Computed values

When the initial complex formed between Ta(CH3)3Cl2 and HI in the gas phase before protolytic cleavage to Ta(CH3)3ClI and HCl (multiplicity = 1) is calculated with PBE0-D3(BJ)//ωB97X-D3(BJ) (remark: not checked against measurements), the enthalpy change from the free reactants at 298 K is -9.8 kJ/mol.
We ran r2SCAN+rVV10//rev-vdW-DF2 on SiCl2* on Si-precovered Ni-terminated δ-Ni2Si(100) (cell axes ordered b < a < c, 13.4 Si per nm²) (cell cross-section 1.05 nm^2) (remark: the same calculation in rev-vdW-DF2 missed its lab check on clean surfaces; the surface itself rearranges; the layer rearranges into a higher form than its reference, and a lower one may exist) and found that its surface binding energy of the adsorbate, E_b (negative if bound) is -3.08 eV and its ΔΔE_ads vs. clean surface (positive = weaker binding) is 0.13 eV.